Computed values

Calculations on LiAgAl₂Se₄ (I4̄, No. 82) with MGGAC yield a directional harmonic mean hole mass ⟨1/m_h*⟩⁻¹ of 1.618 m0.
Calculations on Zr₂S₄Br₃Cl (P1, No. 1) with rVV10 yield a directional harmonic mean hole mass ⟨1/m_h*⟩⁻¹ of 1.651 m0, a G_VRH of 13.35 GPa, a Hill-averaged Young's modulus of 33.87 GPa and a Poisson's ratio ν_H in the Hill approximation of 0.269.
With optB86b-vdW, we obtain for PbB2SO2F2 (Cm) (remark: doubtful) a directional harmonic mean hole mass ⟨1/m_h*⟩⁻¹ of 0.961 m0.
Calculations on HgCd₃S₃Se (R3m, No. 160) with r2SCAN+D3(BJ) yield a directional harmonic mean hole mass ⟨1/m_h*⟩⁻¹ of 0.245 m0.
With MN12-L, we obtain for ordered LaSe₁.₅S₀.₅ (Imm2, No. 44) (remark: doubtful) a directional harmonic mean hole mass ⟨1/m_h*⟩⁻¹ of 0.558 m0.
Calculations on SbAs3S2Se4 (Cm) with r2SCAN+D3(BJ) yield a directional harmonic mean hole mass ⟨1/m_h*⟩⁻¹ of 0.357 m0 and a highest Γ-point phonon frequency of the simulation cell of 323.0 cm^-1.
Calculations on Cd₂Pb₂ZnSe₅ (R3m, No. 160) with mBEEF (remark: doubtful) yield a directional harmonic mean hole mass ⟨1/m_h*⟩⁻¹ of 0.470 m0.
With N12, we obtain for CsLiSnS₂ (C2/m, No. 12) a directional harmonic mean hole mass ⟨1/m_h*⟩⁻¹ of 1.582 m0.
Calculations on InAl4P2Sb3 (Cm) with r2SCAN-L yield a directional harmonic mean hole mass ⟨1/m_h*⟩⁻¹ of 0.376 m0.
With r²SCAN, we obtain for Ag2CdSnS2Se2 (C2) a directional harmonic mean hole mass ⟨1/m_h*⟩⁻¹ of 0.218 m0.
Calculations on GeBi₂Se₄ (R3̄m, No. 166) with rVV10 yield a directional harmonic mean hole mass ⟨1/m_h*⟩⁻¹ of 0.163 m0, a G_VRH of 24.43 GPa, a Hill-averaged Young's modulus of 60.99 GPa, a stiffness matrix element C11 of 86.41 GPa and a stiffness matrix element C12 of 23.69 GPa.
Calculations on Sr2CaPbTe4 (P2/m) with BEEF-vdW (remark: doubtful) yield a directional harmonic mean hole mass ⟨1/m_h*⟩⁻¹ of 0.749 m0.